First-principles data

* LaY4Al2 intermetallic, thin film exposing the (11-20) face, about 8 Å thick (on the ordered crystal's own axes), with In for the outermost Al: GGA-PBEsol mean distance to the nearest neighbour 3.092 Å, height between the outermost atoms 5.683 Å, distance from a replaced site to the nearest atom of the rest of the film 3.052 Å
* ZrCuGeAs(100) slab [No. 129], 7.4 Å film: GGA-PBEsol work function 4.58 eV